NbZrSi2 [R-3m, no. 166] / r²SCAN / ρ × λ (directional average) 14.72 10⁻¹⁶ Ω m² / basal-plane ρλ 13.35 10⁻¹⁶ Ω m² / ρ0 × λ (∥ c) 18.53 10⁻¹⁶ Ω m² / Voigt-Reuss-Hill Poisson ratio ν_VRH 0.307 / speed of sound (longitudinal, polycrystalline) 6.237 km/s / transverse sound velocity vt of the polycrystalline aggregate 3.293 km/s
W2GeSi [P-6m2, no. 187] / r²SCAN / ρ × λ (directional average) 19.50 10⁻¹⁶ Ω m² / basal-plane ρλ 24.92 10⁻¹⁶ Ω m² / ρ0 × λ (∥ c) 13.59 10⁻¹⁶ Ω m² / Voigt-Reuss-Hill Poisson ratio ν_VRH 0.274 / speed of sound (longitudinal, polycrystalline) 5.457 km/s / transverse sound velocity vt of the polycrystalline aggregate 3.046 km/s
HfTiB2 [P4/mmm] / GGA-PBEsol / ρ × λ (directional average) 6.615 10⁻¹⁶ Ω m² / basal-plane ρλ 6.641 10⁻¹⁶ Ω m² / ρ0 × λ (∥ c) 6.562 10⁻¹⁶ Ω m² / Voigt-Reuss-Hill Poisson ratio ν_VRH 0.284 / speed of sound (longitudinal, polycrystalline) 6.032 km/s / transverse sound velocity vt of the polycrystalline aggregate 3.312 km/s
VWN2 [P-6m2, no. 187] / GGA-PBEsol / ρ × λ (directional average) 8.056 10⁻¹⁶ Ω m² / basal-plane ρλ 8.614 10⁻¹⁶ Ω m² / ρ0 × λ (∥ c) 7.133 10⁻¹⁶ Ω m² / Voigt-Reuss-Hill Poisson ratio ν_VRH 0.233 / speed of sound (longitudinal, polycrystalline) 7.714 km/s / transverse sound velocity vt of the polycrystalline aggregate 4.549 km/s
W2TaNb [P4/mmm, no. 123] / GGA-PBEsol / ρ × λ (directional average) 6.725 10⁻¹⁶ Ω m² / basal-plane ρλ 6.783 10⁻¹⁶ Ω m² / ρ0 × λ (∥ c) 6.612 10⁻¹⁶ Ω m² / Voigt-Reuss-Hill Poisson ratio ν_VRH 0.353 / speed of sound (longitudinal, polycrystalline) 4.782 km/s / transverse sound velocity vt of the polycrystalline aggregate 2.280 km/s
MoZrSi2 [R-3m, no. 166] / r²SCAN / ρ × λ (directional average) 15.71 10⁻¹⁶ Ω m² / basal-plane ρλ 12.25 10⁻¹⁶ Ω m² / ρ0 × λ (∥ c) 36.25 10⁻¹⁶ Ω m² / Voigt-Reuss-Hill Poisson ratio ν_VRH 0.336 / speed of sound (longitudinal, polycrystalline) 6.106 km/s / transverse sound velocity vt of the polycrystalline aggregate 3.031 km/s
RuCuNb2 [P4/mmm] / GGA-PBEsol / ρ × λ (directional average) 9.743 10⁻¹⁶ Ω m² / basal-plane ρλ 7.912 10⁻¹⁶ Ω m² / ρ0 × λ (∥ c) 18.14 10⁻¹⁶ Ω m² / Voigt-Reuss-Hill Poisson ratio ν_VRH 0.381 / speed of sound (longitudinal, polycrystalline) 5.418 km/s / transverse sound velocity vt of the polycrystalline aggregate 2.374 km/s
Al2CuNi [P4/mmm, no. 123] / GGA-PBEsol / ρ × λ (directional average) 10.78 10⁻¹⁶ Ω m² / basal-plane ρλ 10.05 10⁻¹⁶ Ω m² / ρ0 × λ (∥ c) 12.62 10⁻¹⁶ Ω m² / Voigt-Reuss-Hill Poisson ratio ν_VRH 0.301 / speed of sound (longitudinal, polycrystalline) 6.419 km/s / transverse sound velocity vt of the polycrystalline aggregate 3.426 km/s
ScSe [P63/mmc] / GGA-PBEsol / ρ × λ (directional average) 14.72 10⁻¹⁶ Ω m² / basal-plane ρλ 17.98 10⁻¹⁶ Ω m² / ρ0 × λ (∥ c) 10.80 10⁻¹⁶ Ω m² / Voigt-Reuss-Hill Poisson ratio ν_VRH 0.250 / speed of sound (longitudinal, polycrystalline) 5.617 km/s / transverse sound velocity vt of the polycrystalline aggregate 3.244 km/s
AlB2-type VB2 [P6/mmm] / GGA-PBEsol / ρ × λ (directional average) 7.062 10⁻¹⁶ Ω m² / basal-plane ρλ 7.531 10⁻¹⁶ Ω m² / ρ0 × λ (∥ c) 6.279 10⁻¹⁶ Ω m² / Voigt-Reuss-Hill Poisson ratio ν_VRH 0.167 / speed of sound (longitudinal, polycrystalline) 11.07 km/s / transverse sound velocity vt of the polycrystalline aggregate 6.996 km/s
WTiC [P3m1, no. 156] / GGA-PBEsol / ρ × λ (directional average) 43.77 10⁻¹⁶ Ω m² / basal-plane ρλ 49.34 10⁻¹⁶ Ω m² / ρ0 × λ (∥ c) 35.72 10⁻¹⁶ Ω m² / Voigt-Reuss-Hill Poisson ratio ν_VRH 0.291 / speed of sound (longitudinal, polycrystalline) 6.216 km/s / transverse sound velocity vt of the polycrystalline aggregate 3.377 km/s
VMoC2 [R-3m, no. 166] / GGA-PBEsol / ρ × λ (directional average) 6.001 10⁻¹⁶ Ω m² / basal-plane ρλ 5.999 10⁻¹⁶ Ω m² / ρ0 × λ (∥ c) 6.005 10⁻¹⁶ Ω m² / Voigt-Reuss-Hill Poisson ratio ν_VRH 0.254 / speed of sound (longitudinal, polycrystalline) 9.030 km/s / transverse sound velocity vt of the polycrystalline aggregate 5.186 km/s
CoRuSi2 [P4/mmm, no. 123] / GGA-PBEsol / ρ × λ (directional average) 12.15 10⁻¹⁶ Ω m² / basal-plane ρλ 9.806 10⁻¹⁶ Ω m² / ρ0 × λ (∥ c) 23.26 10⁻¹⁶ Ω m² / Voigt-Reuss-Hill Poisson ratio ν_VRH 0.343 / speed of sound (longitudinal, polycrystalline) 6.893 km/s / transverse sound velocity vt of the polycrystalline aggregate 3.368 km/s
InCuNi [I4mm, no. 107] / GGA-PBEsol / ρ × λ (directional average) 7.717 10⁻¹⁶ Ω m² / basal-plane ρλ 7.865 10⁻¹⁶ Ω m² / ρ0 × λ (∥ c) 7.437 10⁻¹⁶ Ω m² / Voigt-Reuss-Hill Poisson ratio ν_VRH 0.407
InCu2Sb [P-6m2] / r²SCAN / ρ × λ (directional average) 12.04 10⁻¹⁶ Ω m² / basal-plane ρλ 10.85 10⁻¹⁶ Ω m² / ρ0 × λ (∥ c) 15.45 10⁻¹⁶ Ω m² / Voigt-Reuss-Hill Poisson ratio ν_VRH 0.317 / speed of sound (longitudinal, polycrystalline) 4.116 km/s / transverse sound velocity vt of the polycrystalline aggregate 2.131 km/s
WAlCN [P3m1, no. 156] / GGA-PBEsol / ρ × λ (directional average) 23.14 10⁻¹⁶ Ω m² / basal-plane ρλ 21.81 10⁻¹⁶ Ω m² / ρ0 × λ (∥ c) 26.33 10⁻¹⁶ Ω m² / Voigt-Reuss-Hill Poisson ratio ν_VRH 0.361 / speed of sound (longitudinal, polycrystalline) 6.099 km/s / transverse sound velocity vt of the polycrystalline aggregate 2.848 km/s
CuAl [Pmmn] / GGA-PBEsol (remark: doubtful) / ρ × λ (directional average) 10.75 10⁻¹⁶ Ω m²
ScAu2 [I4/mmm] / GGA-PBEsol / ρ × λ (directional average) 16.13 10⁻¹⁶ Ω m² / basal-plane ρλ 15.70 10⁻¹⁶ Ω m² / ρ0 × λ (∥ c) 17.07 10⁻¹⁶ Ω m² / Voigt-Reuss-Hill Poisson ratio ν_VRH 0.329
InAuPdGe [P3m1] / GGA-PBEsol / ρ × λ (directional average) 10.51 10⁻¹⁶ Ω m² / basal-plane ρλ 9.538 10⁻¹⁶ Ω m² / ρ0 × λ (∥ c) 13.18 10⁻¹⁶ Ω m² / Voigt-Reuss-Hill Poisson ratio ν_VRH 0.442
TiHfN2 [P-6m2, no. 187] / GGA-PBEsol / ρ × λ (directional average) 14.48 10⁻¹⁶ Ω m² / basal-plane ρλ 23.11 10⁻¹⁶ Ω m² / ρ0 × λ (∥ c) 8.286 10⁻¹⁶ Ω m² / Voigt-Reuss-Hill Poisson ratio ν_VRH 0.259 / speed of sound (longitudinal, polycrystalline) 6.972 km/s / transverse sound velocity vt of the polycrystalline aggregate 3.978 km/s
TaTiSi2 [P4/mmm, no. 123] / GGA-PBEsol / ρ × λ (directional average) 11.51 10⁻¹⁶ Ω m² / basal-plane ρλ 11.58 10⁻¹⁶ Ω m² / ρ0 × λ (∥ c) 11.38 10⁻¹⁶ Ω m² / Voigt-Reuss-Hill Poisson ratio ν_VRH 0.348
MoTa3 [P4/mmm, no. 123] / GGA-PBEsol / ρ × λ (directional average) 4.931 10⁻¹⁶ Ω m² / basal-plane ρλ 5.086 10⁻¹⁶ Ω m² / ρ0 × λ (∥ c) 4.648 10⁻¹⁶ Ω m² / Voigt-Reuss-Hill Poisson ratio ν_VRH 0.377 / speed of sound (longitudinal, polycrystalline) 4.407 km/s / transverse sound velocity vt of the polycrystalline aggregate 1.957 km/s
CuRu3 [P-6m2, no. 187] / GGA-PBEsol / ρ × λ (directional average) 6.369 10⁻¹⁶ Ω m² / basal-plane ρλ 5.463 10⁻¹⁶ Ω m² / ρ0 × λ (∥ c) 9.524 10⁻¹⁶ Ω m² / Voigt-Reuss-Hill Poisson ratio ν_VRH 0.291 / speed of sound (longitudinal, polycrystalline) 6.260 km/s / transverse sound velocity vt of the polycrystalline aggregate 3.397 km/s
Lu [P63/mmc] / r²SCAN / ρ × λ (directional average) 10.14 10⁻¹⁶ Ω m² / basal-plane ρλ 15.46 10⁻¹⁶ Ω m² / ρ0 × λ (∥ c) 6.011 10⁻¹⁶ Ω m² / Voigt-Reuss-Hill Poisson ratio ν_VRH 0.233 / speed of sound (longitudinal, polycrystalline) 2.951 km/s / transverse sound velocity vt of the polycrystalline aggregate 1.741 km/s; vs lab value: Poisson's ratio 0.27, longitudinal speed of sound 2.765 km/s (293 K), transverse speed of sound 1.574 km/s (293 K)